| Formula | Case | Theory | N–Sb bond length at the defect [angstrom] | Total spin magnetic moment [μ_B] |
|---|---|---|---|---|
| cassiterite (O2Sn) | Sb_Sn-N_O associate, q = 0, point group Cs | r2SCAN meta-GGA | 1.967 | 0 |